Calculated properties

When the complex formed by a phosphorus atom occupying a nitrogen lattice site and a boron atom occupying a gallium lattice site in GaN (charge +1, spin 1/2, about Cs symmetry, nucleus: Ga with 4 N at 1.95 to 2.09 Å, 3.1 Å from the atom with the most spin) is calculated with PBEsol on HSE06 geometries (remark: this charge is never the stable one), the ⁶⁹Ga quadrupole coupling constant is 18.9 MHz and the atomic spin population (Voronoi partitioning) is 0.001 electrons. We ran DD-PBE0 on HSE06 geometries on the complex formed by a titanium atom occupying a gallium lattice site and a calcium atom occupying a gallium lattice site in beta-Ga2O3 (C2/m) (charge +1, spin 1/2, on the Ga site with 6 O at a mean 2.00 Å and the Ga site with 6 O at a mean 2.00 Å, about C1 symmetry, nucleus: Ga with 6 O at 1.93 to 2.07 Å, 2.07 Å from the atom with the most spin) and found that its ⁶⁹Ga quadrupole coupling constant is 15.7 MHz and its atomic spin population (Voronoi partitioning) is -0.005 electrons.